Computed values

Within r²SCAN, Ca9In3N2 in P-3m1 is found to have an average atomic basin volume of calcium from Bader analysis of 16.5 Å^3, an average atomic basin volume of indium from Bader analysis of 58.8 Å^3 and an average atomic basin volume of nitrogen from Bader analysis of 20.2 Å^3.